At the RPBE//rev-vdW-DF2 level, the splitting of the adsorbed acetylacetonate complex MoO(acac) into surface-bound Mo(acac) and O species on Mo(110) (acac: acetylacetonate) (remark: the barrier may be far too high, as the path may not begin at the reactant's lowest pose) shows an activation barrier from the adsorbed reactant of 0.98 eV.
According to r2SCAN+rVV10//rev-vdW-DF2, the reaction CH3N* → CH3* + N* on Ru(0001) (remark: the same calculation in rev-vdW-DF2 missed its lab check) has an activation barrier from the adsorbed reactant of 1.50 eV.
According to rev-vdW-DF2, the reaction C2H2* → 2 CH* on Rh(111) (remark: this method missed its lab check) has an activation barrier from the adsorbed reactant of 0.68 eV and an energy of the transition state relative to the gas-phase reactant of -2.18 eV.
According to optB88-vdW//rev-vdW-DF2, the decomposition of surface-bound CH3CO to surface-bound CH2CO and H on Ir(111) with 15.5 coadsorbed Zn atoms per nm² (1.03 nm² cell) (remark: the same calculation in rev-vdW-DF2 missed its lab check on clean surfaces' barriers) has an activation barrier from the adsorbed reactant of 1.64 eV, a reverse activation barrier from the separately adsorbed products of 0.49 eV and an energy of the transition state less that on the clean surface, both relative to the gas of 2.01 eV.
At the RPBE//rev-vdW-DF2 level, CH3C(CH)CH3(ads) → CH3C(CH)CH2(ads) + H(ads) on hexagonal MoSi2(10-11) (Si termination) (remark: the barrier may be too low, as DFT didn't follow the whole path) shows an activation barrier from the adsorbed reactant of 1.11 eV.